Compound & Space group & Case & Theory & Remark & Result & measured \\
\hline
In3Al2GaSb6 & P31m & +1.5% biaxial strain in the (0001) plane & DFT-r2SCAN & - & relative change in the (0001) interplanar spacing -0.646 % & - \\
KNa2SbS2Se2 & No. 42 & - & DFT-PBEsol & - & calculated band-gap energy 1.59 eV & - \\
ordered Cs2NaAs0.5P0.5 & No. 187 & - & PET-OMat-S+D3(BJ) (machine-learned potential) & - & incompressibility 11 GPa & - \\
V3C2Si & P63/mmc & on the lattice of Ti3C2Si & DFT-r2SCAN & - & average nearest-neighbor distance 2.194 Å; mean first-shell distance ⟨R⟩ for the V site 2.119 Å & - \\
ordered BeHg0.5Zn0.5Se2 & No. 156 & - & DFT-PBEsol & - & incompressibility 64 GPa & - \\
TaIrAuNi & No. 119 & - & DFT-r2SCAN & without LO-TO splitting & highest Γ-point phonon frequency 193 1/cm & - \\
LuHAt2 & No. 194 & at 4 GPa & HSE06+D3 & - & cell volume per atom 24.4 Å3/atom & - \\
Ba3Se2Te & No. 164 & - & SOGGA & without LO-TO splitting & highest Γ-point phonon frequency 148 1/cm & - \\
lithium zinc arsenide & No. 186 & - & DFT-HSE06 & - & calculated band-gap energy 1.39 eV & LiZnAs (F-43m): band gap 1.51 eV \\
La2S3 & C2/m & - & DFT-HSE06 & - & calculated band-gap energy 3.00 eV & La2S3 (phase not stated): band gap 2.91 eV \\
ordered MgSiP1.5As0.5 & No. 5 & - & PET-OMat-S (machine-learned potential) & - & enthalpy of formation -0.40 eV per atom & - \\
B2 RuAl & Pm-3m & - & TM & - & density of electronic states g(E) within roughly 0.2 eV on either side of the Fermi level 0.789 states/eV per atom; mean Fermi speed 5.594 10⁵ m/s & - \\
AgBr3 & No. 166 & - & rSCAN & - & enthalpy of formation -0.35 eV per atom & - \\
ordered AgBS0.5Se1.5 & No. 5 & - & DFT (LDA) & - & electron band mass 0.31 m_0 & - \\
NaLa2TlTe4 & No. 10 & - & AM05 & - & calculated direct band gap 1.378 eV & - \\
TiZrSnSe6 & No. 146 & - & DFT-HSE06 & doubtful: it includes the strain energy of another functional's geometry & enthalpy of formation -1.01 eV per atom & - \\
B20 nickel monosilicide & - & - & r2SCAN+SOC & - & density of electronic states g(E) within roughly 0.2 eV on either side of the Fermi level 0.311 states/eV per atom & - \\
ordered CdS0.75Se0.25 & No. 139 & - & DFT-PBEsol & - & enthalpy of formation -0.53 eV per atom & - \\
Co2Sn3Pb & No. 42 & at 4 GPa & PET-OMat-S (machine-learned potential) & - & wavenumber of the lowest-lying optical phonon at the Brillouin zone centre (negative if imaginary) 95.43 1/cm & - \\
HfHgTe2 & No. 166 & - & DFT-HSE06 & doubtful: it includes the strain energy of another functional's geometry & enthalpy of formation -0.72 eV per atom & - \\
AuRhCu2 & P4/mmm & - & HISS & doubtful: it relaxed to a cell whose proportions differ from the given one's by over 8% & cell volume per atom 13.6 Å3/atom & - \\
ordered InPSTe2.5Se0.5 & No. 1 & - & PET-OMAD-S (machine-learned potential) & - & cell volume per atom 30.0 Å3/atom & - \\
Pb2SrS3 & No. 164 & on the lattice of Ba2SrS3 & B1WC & - & calculated direct band gap 1.956 eV & - \\
LiAuP2 & No. 12 & - & PET-MAD-S 1.6 (machine-learned potential) & - & enthalpy of formation -0.39 eV per atom & - \\
BaSr2Zn3O6 & C2 & at 4.5 GPa & optB88-vdW & - & calculated direct band gap 2.495 eV & - \\
Rh5Co & P4/mmm & - & PBEsol+SOC & - & net magnetic moment μ 0.00 μB/atom & - \\
ordered In0.6Ga0.2Al0.2N & No. 160 & +1.5% biaxial strain in the (10-10) plane & B3LYP & - & cell volume per atom 14.3 Å3/atom & - \\
Mo3Rh2Co & No. 187 & - & DFT-PBEsol & - & density of electronic states g(E) within roughly 0.2 eV on either side of the Fermi level 0.953 states/eV per atom; near-EF spin polarization -9.36 %; polycrystalline shear modulus in the Voigt-Reuss-Hill approximation 103.3 GPa; VRH Young's modulus 276.0 GPa; C11 396.7 GPa; C12 259.0 GPa & - \\
Cd3Cu & No. 123 & - & DFT-r2SCAN & - & calculated band-gap energy 0.00 eV & - \\
rutile tin dioxide & No. 136 & +1.6% uniaxial strain along [110], other dimensions held & LAK & - & strain energy Es 3.605 meV per atom; uniaxial stress (+ tensile, − compressive) 6.250 GPa & - \\
Ti2Nb2CN3 & No. 99 & - & WC & - & density of electronic states g(E) within roughly 0.2 eV on either side of the Fermi level 0.418 states/eV per atom & - \\
sodium hydrosulfide & No. 87 & +1.2% biaxial strain in the (001) plane & PBEsol+D3 & - & strain energy Es 0.578 meV per atom; mean in-plane stress σ∥ (positive = tensile) 0.718 GPa & - \\